{"compound": "Cd4SSe3", "space_group": "C2/m", "system": "neutral Se vacancy defect (Vac_Se) (site 1 of 2), 32-atom cell, from the pure elements", "method": "PET-OMAD-S (machine-learned potential)", "formation energy [eV]": 1.7}
{"compound": "K3NaFe2O8", "space_group": "P-3m1", "system": "substitutional Os on the Fe site (Os_Fe), 1 in 4", "method": "r2SCAN+rVV10", "net spin moment of the cell [μB]": 8, "largest spin moment on one atom [μB]": 1.401}
{"compound": "LiRuO3", "space_group": "Pnma", "system": "(001) surface, 10.0 Å film", "method": "DFT-PBEsol", "work function [eV]": 5.7}
{"compound": "La2Pd6B", "space_group": "R-3m", "system": "(0001) surface plane, 10.3 Å film", "method": "HSEsol", "calculated band gap [eV]": 0.0}
{"compound": "Cu7P", "space_group": "Fm-3m", "system": "neutral P-on-Cu antisite (P_Cu) (next to 12 Cu), 32-atom cell, P-rich", "method": "PET-OMat-S (machine-learned potential)", "formation energy [eV]": -0.2}
{"compound": "Au3Cu5", "space_group": "Cmmm", "method": "DFT-PBEsol", "volume [Å³ per atom]": 14}
{"compound": "Ni3Cu2Al", "space_group": "P-3", "system": "neutral Ni-on-Al antisite (Ni_Al), 36-atom cell, from the pure elements", "method": "r2SCAN+rVV10", "formation energy [eV]": 1.8}
{"compound": "Cu3BiSe4", "space_group": "I-42m", "method": "DFT-PBEsol", "density of states within about 0.4 eV of the Fermi level [states/eV per atom]": 0.557}
{"compound": "LuAlSi", "space_group": "Cmcm", "method": "DFT-PBEsol", "volume [Å³ per atom]": 18}
{"compound": "beta-tellurium trioxide", "system": "substitutional Zn on the Te site (Zn_Te), 1 in 8", "method": "r2SCAN+D3(BJ)", "net spin moment of the cell [μB]": 4, "largest spin moment on one atom [μB]": 0.492}
{"compound": "KCO2H", "space_group": "Cmcm", "system": "(100) surface, 8.8 Å film", "method": "DFT (LDA)", "calculated smallest direct gap [eV]": 3.726}
{"compound": "Ba3Si6N2O12", "space_group": "P-3", "system": "substitutional C on the N site (C_N), 1 in 4", "observed": "undoped Ba3Si6N2O12 (P-3): optical gap = 5.25 eV (powder, Tauc plot with exponent 1/2, diffuse reflectance)", "method": "hybrid DFT (HSE06)", "calculated widest gap near the Fermi level [eV]": 3.014, "calculated gap between filled and empty levels [eV]": 2.824, "net spin moment of the cell [μB]": 1, "largest spin moment on one atom [μB]": 0.369}